Simulation summary

Within DFT-HSE06, the (010) surface of Pb5STe4 (C2/m) (4.5 Å film) is found to have an electron affinity χ of 3.3 eV.
Ti substituting for Nb (site 2 of 2) in MgGeNb2O8 (Cm) (1 in 8) was studied in r2SCAN+D3(BJ)-ATM, where its calculated widest DOS gap near the Fermi level EF equals 3.609 eV and its calculated gap between the highest occupied and lowest unoccupied levels equals 0.000 eV.